Calculated properties

formula & space group & method & result \\
\hline
orthorhombic MgZnO₂ & Pna2₁ & r²SCAN & bulk modulus K 137 GPa \\
tetragonal Sr₅Au₂In & I4/mcm & r²SCAN & maximum ρλ over the transport axes 43.7 ×10⁻¹⁶ Ω m² \\
Ba3Mg2Ag4Zn2 & P-3m1 & r²SCAN & shear modulus of elasticity 7.1 GPa; modulus of elasticity 19.9 GPa; Poisson ratio 0.40; ρ 5.26 g cm⁻³; bulk modulus −V(∂P/∂V) 32.3 GPa; universal anisotropy 0.73 \\
YAgTe2 & P21/c & r2SCAN+rVV10 & E(VB) − E(VB−1) 0.14 eV \\